Simulation summary

Q: What does r2SCAN + T-matrix and Boltzmann transport give for a Cl-on-C substitution in zinc blende SiC (q = +2, 1 unpaired spin, defect density 1e20 cm⁻³, without phonon-carrier scattering) (remark: this method missed its lab check on dopants that give free carriers; the defect's scattering is probably a little low; leaves out scattering by the defect's spin or reorientation; may not be converged in the phonon mesh)?
A: The lattice thermal conductivity (LTC) at T = 200 K is 369 W/m-K, the lattice thermal conductivity (LTC) at T = 400 K is 186 W/m-K and the lattice thermal conductivity (LTC) at T = 600 K is 129 W/m-K.

Task: estimate the r2SCAN + T-matrix and Boltzmann transport result for Cl in an interstitial position in zinc blende BN (N_defect = 1e20 cm^-3, charge state +1, free-carrier scattering omitted) (remark: this method missed its lab check on dopants that give free carriers; the defect's scattering is probably a little low; may not be converged in the phonon mesh; rough, as a distortion around the defect is nearly unstable).
Answer: lattice thermal conductivity (LTC) at T = 200 K 207 W/m-K, lattice thermal conductivity (LTC) at T = 400 K 212 W/m-K and lattice thermal conductivity (LTC) at T = 600 K 195 W/m-K

Task: estimate the r2SCAN + T-matrix and Boltzmann transport result for interstitial Al in zinc-blende GaP (F-43m) (charge +1, no free-carrier scattering, 1e20 defects/cm³) (remark: this method missed its lab check on dopants that give free carriers; the defect's scattering is probably a little low; may not be converged in the phonon mesh).
Answer: lattice thermal conductivity (LTC) at T = 200 K 47.4 W/m-K, lattice thermal conductivity (LTC) at T = 400 K 25.7 W/m-K and lattice thermal conductivity (LTC) at T = 600 K 18.5 W/m-K

Task: estimate the HSE06 (partly with r2SCAN force constants) + T-matrix and Boltzmann transport result for a Si-on-O substitution in monoclinic Ga2O3 (three-coordinate oxygen site bonded to two tetrahedral gallium atoms, charge-neutral, silicon displaced from the site on relaxation, 1 × 10²⁰ defects per cm³, orientationally averaged) (remark: the same calculation in r2SCAN missed its lab check).
Answer: lattice thermal conductivity (LTC) at T = 200 K 19.5 W/m-K, lattice thermal conductivity (LTC) at T = 400 K 9.85 W/m-K and lattice thermal conductivity (LTC) at T = 600 K 6.77 W/m-K